Simulation summary

formula & space group & theory & N(E) within ~0.2 eV of E$_F$ [states/eV per atom] & average Fermi velocity [10⁵ m/s] \\
\hline
titanium silicide TiSi$_2$ & Immm, orthorhombic & PBE+SOC & 0.457 & 5.970 \\